## BaCa3Pt (Pm-3m)
r²SCAN results
states at the Fermi level per eV per atom of its element (Ba 5d): 1.12
states at the Fermi level per eV per atom of its element (Ca 3d): 0.35
states at the Fermi level per eV per atom of its element (Pt 5d): 0.049

## K3SeBrF6 (P4/mbm)
HSE06 results
theoretical least direct gap: 5.51 eV
theoretical band gap with spin-orbit coupling: 5.41 eV